DFT results

Ca2CoWO6 in P21/c, no. 14 by r2SCAN+U -> elastic modulus c44 94.0 GPa, elastic modulus c55 74.0 GPa, elastic modulus c66 58.9 GPa, elastic modulus c15 3.9 GPa, elastic modulus c25 -3.1 GPa, elastic modulus c35 8.3 GPa
Mo3Zn3N in Fd-3m, no. 227 by DFT (r2SCAN) -> elastic modulus c11 394 GPa, elastic modulus c12 153 GPa, elastic modulus c44 126 GPa
SrLaPt2 in P21/m, no. 11 by DFT (r2SCAN) -> elastic modulus c46 0.2 GPa
Ba2YMnS5 in Cmc21 by r2SCAN+rVV10 -> elastic modulus c11 105 GPa, elastic modulus c12 30.2 GPa, elastic modulus c13 38.4 GPa, elastic modulus c22 55.1 GPa, elastic modulus c23 30.8 GPa, elastic modulus c33 64.5 GPa
Ta4Nb3W2 in C2/m by DFT (r2SCAN) -> elastic modulus c46 1.7 GPa
Ag5Al6 in Cm, no. 8 by DFT (r2SCAN) -> elastic modulus c11 127 GPa, elastic modulus c12 83.4 GPa, elastic modulus c13 89.9 GPa, elastic modulus c22 143 GPa, elastic modulus c23 75.7 GPa, elastic modulus c33 132 GPa
Pd8Al2Si in C2/m, no. 12 by DFT (r2SCAN) -> elastic modulus c11 178 GPa, elastic modulus c12 139 GPa, elastic modulus c13 141 GPa, elastic modulus c22 248 GPa, elastic modulus c23 142 GPa, elastic modulus c33 232 GPa
CaScFe2Si2C in Cm, no. 8 by DFT (r2SCAN) -> elastic modulus c11 172 GPa, elastic modulus c12 60.0 GPa, elastic modulus c13 46.7 GPa, elastic modulus c22 208 GPa, elastic modulus c23 37.9 GPa, elastic modulus c33 192 GPa
TiVMoAl in F-43m, no. 216 by DFT (r2SCAN) -> elastic modulus c11 224 GPa, elastic modulus c12 123 GPa, elastic modulus c44 89.4 GPa
Sn4BiSb in Pmmm, no. 47 by r2SCAN+rVV10 -> elastic modulus c44 13.7 GPa, elastic modulus c55 17.2 GPa, elastic modulus c66 18.3 GPa
ZnC8O4F4·4H2O in P-1, no. 2 by r2SCAN+rVV10 -> elastic modulus c44 18.9 GPa, elastic modulus c55 30.0 GPa, elastic modulus c66 15.7 GPa, elastic modulus c14 -4.8 GPa, elastic modulus c15 -17.9 GPa, elastic modulus c16 7.8 GPa
TiRhZn in Cmcm, no. 63 by DFT (r2SCAN) -> elastic modulus c11 286 GPa, elastic modulus c12 129 GPa, elastic modulus c13 132 GPa, elastic modulus c22 206 GPa, elastic modulus c23 127 GPa, elastic modulus c33 260 GPa
Sc5MgIn4 in Pmmm, no. 47 by DFT (r2SCAN) -> elastic modulus c11 98.7 GPa, elastic modulus c12 52.0 GPa, elastic modulus c13 47.6 GPa, elastic modulus c22 100 GPa, elastic modulus c23 54.8 GPa, elastic modulus c33 99.8 GPa
Ba4PtO in Cmcm, no. 63 by DFT (r2SCAN) -> elastic modulus c11 36.0 GPa, elastic modulus c12 12.5 GPa, elastic modulus c13 10.9 GPa, elastic modulus c22 17.2 GPa, elastic modulus c23 11.5 GPa, elastic modulus c33 27.8 GPa
Lu2Co3Si5 in C2/c, no. 15 by DFT (r2SCAN) -> elastic modulus c11 299 GPa, elastic modulus c12 117 GPa, elastic modulus c13 74.6 GPa, elastic modulus c22 265 GPa, elastic modulus c23 101 GPa, elastic modulus c33 258 GPa
LaMg5Ge2 in Immm, no. 71 by DFT (r2SCAN) -> elastic modulus c44 36.7 GPa, elastic modulus c55 55.3 GPa, elastic modulus c66 19.4 GPa
Ta2Fe3Sn in P63/mmc by DFT (r2SCAN) -> elastic modulus c11 292 GPa, elastic modulus c12 105 GPa, elastic modulus c13 113 GPa, elastic modulus c33 269 GPa, elastic modulus c44 57.3 GPa
CoRh2Pt5 in Fmmm by DFT (r2SCAN) -> elastic modulus c11 401 GPa, elastic modulus c12 190 GPa, elastic modulus c13 127 GPa, elastic modulus c22 339 GPa, elastic modulus c23 196 GPa, elastic modulus c33 396 GPa
Co3Pt5 in P4/mmm by DFT (r2SCAN) -> elastic modulus c11 462 GPa, elastic modulus c12 105 GPa, elastic modulus c13 174 GPa, elastic modulus c33 325 GPa, elastic modulus c44 105 GPa, elastic modulus c66 53.4 GPa
Ba2YGaS5 in Cmc21 by r2SCAN+rVV10 -> elastic modulus c44 18.4 GPa, elastic modulus c55 39.8 GPa, elastic modulus c66 31.0 GPa
Fe9Ti7O24 in P1 by r2SCAN+U -> elastic modulus c11 311 GPa, elastic modulus c12 128 GPa, elastic modulus c13 150 GPa, elastic modulus c22 257 GPa, elastic modulus c23 144 GPa, elastic modulus c33 272 GPa
Na(CH4ON2)Cl·H2O in C2, no. 5 by r2SCAN+rVV10 -> elastic modulus c46 -3.6 GPa
ZrC5H5Br3 (cyclopentadienylzirconium tribromide) in P-1, no. 2 by r2SCAN+rVV10 -> elastic modulus c44 10.4 GPa, elastic modulus c55 10.5 GPa, elastic modulus c66 5.4 GPa, elastic modulus c14 0.5 GPa, elastic modulus c15 -1.4 GPa, elastic modulus c16 1.2 GPa
Sr2RhIr3Sn4 in P-4m2, no. 115 by DFT (r2SCAN) -> elastic modulus c11 145 GPa, elastic modulus c12 87.1 GPa, elastic modulus c13 98.2 GPa, elastic modulus c33 154 GPa, elastic modulus c44 34.7 GPa, elastic modulus c66 38.9 GPa
Sc4Rh7Ge6 in Im-3m, no. 229 by DFT (r2SCAN) -> elastic modulus c11 283 GPa, elastic modulus c12 107 GPa, elastic modulus c44 96.2 GPa
Pr2Ga in Pnma, no. 62 by DFT (r2SCAN) -> elastic modulus c11 65.0 GPa, elastic modulus c12 34.5 GPa, elastic modulus c13 34.5 GPa, elastic modulus c22 76.8 GPa, elastic modulus c23 39.1 GPa, elastic modulus c33 66.8 GPa
Tl2Ge2S5 in C2/c by r2SCAN+rVV10 -> elastic modulus c11 34.4 GPa, elastic modulus c12 20.4 GPa, elastic modulus c13 15.4 GPa, elastic modulus c22 33.3 GPa, elastic modulus c23 12.8 GPa, elastic modulus c33 35.4 GPa
HfNb2Te2 in I4/mmm, no. 139 by r2SCAN+rVV10 -> elastic modulus c11 190 GPa, elastic modulus c12 92.5 GPa, elastic modulus c13 22.4 GPa, elastic modulus c33 57.7 GPa, elastic modulus c44 19.6 GPa, elastic modulus c66 92.0 GPa
AgSc(CO3)2 in C2/c, no. 15 by DFT (r2SCAN) -> elastic modulus c11 175 GPa, elastic modulus c12 102 GPa, elastic modulus c13 62.7 GPa, elastic modulus c22 85.9 GPa, elastic modulus c23 42.4 GPa, elastic modulus c33 185 GPa
V2Ru3Ge in Cmmm, no. 65 by DFT (r2SCAN) -> elastic modulus c44 129 GPa, elastic modulus c55 135 GPa, elastic modulus c66 112 GPa
Pd4Pt2Zn in C2/m, no. 12 by DFT (r2SCAN) -> elastic modulus c44 77.1 GPa, elastic modulus c55 44.1 GPa, elastic modulus c66 94.8 GPa, elastic modulus c15 -17.1 GPa, elastic modulus c25 6.0 GPa, elastic modulus c35 20.2 GPa
Ca2W2N5 in C2/m by DFT (r2SCAN) -> elastic modulus c46 15.1 GPa